With r2SCAN meta-GGA, we obtain for largely disordered HfNi on an a-ZrO2 substrate, with 7 interfacial O atoms per nm² (remark: a learned potential made the glass) a work function Φ of the detached electrode of 4.082 eV. Calculations on rock salt-type TiC(001) with a CuAu(101) overlayer with r2SCAN+rVV10 yield a W_sep of 2.09 J/m^2, a work of adhesion Wad (at most 2γ_metal) of 2.09 J/m^2, an equilibrium wetting angle θeq of 61 deg and an interlayer distance at the interface of 2.38 Å. With r2SCAN with HSE06 band edges, we obtain for the Ir/AlN(0001) interface (remark: this method failed its lab check) an n-SBH of 3.40 eV and a p-SBH of 2.21 eV. Calculations on hexagonal InGaO3(10-10) deposited on trigonal AgScSe2(10-10) with r2SCAN+rVV10 with HSE06 band edges yield a band offset VBM(InGaO3) − VBM(AgScSe2) of -2.15 eV and a band offset CBM(InGaO3) − CBM(AgScSe2) of -0.20 eV. With r2SCAN with HSE06 band edges, we obtain for crystalline NbScC2 on an a-Al2O3 substrate, with 7 interfacial O atoms per nm² (remark: a learned potential made the glass; doubtful) a p-SBH of 3.818 eV. With r2SCAN with HSE06 band edges, we obtain for the CoPt3/4H-SiC(0001) interface (remark: this method failed its lab check) an n-SBH of 1.98 eV and a p-SBH of 1.16 eV. With r2SCAN+rVV10 with HSE06 band edges, we obtain for a HfNCl/MoxW1−xTe2 (x = 0.5) van der Waals heterostructure (remark: this method failed a lab check: barrier for holes) a band offset VBM(Mo0.5W0.5Te2) − VBM(HfNCl) of 2.626 eV. With r2SCAN+rVV10 with HSE06 band edges, we obtain for Ibam SiSe2(010) on P4/ncc Sr3SiO5(101) a band offset VBM(SiSe2) − VBM(Sr3SiO5) of 0.04 eV and a band offset CBM(SiSe2) − CBM(Sr3SiO5) of -2.92 eV.